| formula | symmetry | system | functional | remark | surface energy σ [J/m2] |
|---|---|---|---|---|---|
| trigonal Gd₄Bi₂O₉ (0001) surface | #164 | - | r2SCAN | - | 0.31 |
| cubic Ba₆RuPo₂ (111) surface | #225 | - | r2SCAN+rVV10 | - | 0.31 |
| trigonal K₂Sc₆Se₆S₃ (0001) surface | #162 | - | r2SCAN | - | 0.33 |
| WONH | P3m1 | (0001) surface | r2SCAN+rVV10 | may be polar | 0.87 |